DFT results

| crystal | space group | case | observed | method | remark | result |
|---|---|---|---|---|---|---|
| Pd3NiGe4 | Pm | at 10 GPa | - | PBEsol | - | density of states within about 0.2 eV of the Fermi level 0.256 states/eV per atom |
| monoclinic As2 Cr1 Ni1 Se6 | C2 | pressure: 2 GPa | - | rev-vdW-DF2 | - | density of states within about 0.2 eV of the Fermi level 0.291 states/eV per atom; spin polarisation near the Fermi level -5.72 %; largest spin moment on one atom 2.322 μB |
| rhombohedral Ni-Fe compound Ni3Fe | R-3m | - | Ni3Fe (phase not stated): ordered moment 2.91 μB (for Fe) | PW91 | - | density of states within about 0.2 eV of the Fermi level 1.134 states/eV per atom; mean Fermi velocity 2.831 10⁵ m/s; spin polarisation near the Fermi level -70.41 %; largest spin moment on one atom 2.561 μB |
| rhombohedral N1 Si1 W1 Zr1 | R3m | pressure: 10 GPa | - | LDA | - | density of states within about 0.2 eV of the Fermi level 0.583 states/eV per atom; mean Fermi velocity 3.761 10⁵ m/s |
| body-centered cubic Ag | - | - | - | optB88-vdW | doubtful | density of states within about 0.2 eV of the Fermi level 0.283 states/eV per atom |
| NbV | Cmmm | +0.75% shear strain between [100] and [001] | - | PBEsol | - | density of states within about 0.2 eV of the Fermi level 1.504 states/eV per atom; mean Fermi velocity 4.196 10⁵ m/s; energy relative to the unstrained cell -0.045 meV/atom; shear stress -0.045 GPa |
| rhombohedral TiTaC2 (titanium tantalum carbide) | R-3m | - | - | PBE | - | density of states within about 0.2 eV of the Fermi level 0.292 states/eV per atom; mean Fermi velocity 6.860 10⁵ m/s |
| tetragonal Co-Fe-Pt-Ni compound CoFePt3Ni3 | P-4m2 | - | - | PBE | - | density of states within about 0.2 eV of the Fermi level 1.149 states/eV per atom; spin polarisation near the Fermi level -67.84 %; largest spin moment on one atom 3.030 μB |